Calculated properties

With PET-MAD-S 1.6 (machine-learned potential), we obtain for Bi3 In1 S6 (Cmc2_1) (remark: without LO-TO splitting) a maximum zone-center phonon frequency (no LO-TO splitting) of 329 1/cm.